| compound | symmetry | theory | worst-axis resistivity scaling figure of merit ρ0 × λ [×10⁻¹⁶ Ω m²] | spin polarization of the current [%] |
|---|---|---|---|---|
| monoclinic AuMnSb2 | #6 | r2SCAN | 11.7 | 26 |